First-principles data

- F3 In2 (space group C2/m): PET-MAD-S 1.6 (machine-learned potential) wavenumber of the lowest-lying optical phonon at the Brillouin zone centre (negative if imaginary) 42.99 cm⁻¹
- Nb5 Ni1 (space group Cmmm): PET-OMat-S (machine-learned potential) wavenumber of the lowest-lying optical phonon at the Brillouin zone centre (negative if imaginary) 111.0 cm⁻¹
- Cd1 Sn3 Te4 (space group P4/mmm): PBEsol wavenumber of the lowest-lying optical phonon at the Brillouin zone centre (negative if imaginary) 20.52 cm⁻¹
- C2 Cr2 Mo1 Nb1 (space group P4mm): MACE-MPA-0 (machine-learned potential) wavenumber of the lowest-lying optical phonon at the Brillouin zone centre (negative if imaginary) 138.6 cm⁻¹
- Hf1 S8 Zr3 (space group R-3m): LDA wavenumber of the lowest-lying optical phonon at the Brillouin zone centre (negative if imaginary) 49.89 cm⁻¹
- Al1 Co2 Si1 (space group Fm-3m): PET-OMat-S (machine-learned potential) wavenumber of the lowest-lying optical phonon at the Brillouin zone centre (negative if imaginary) 213.8 cm⁻¹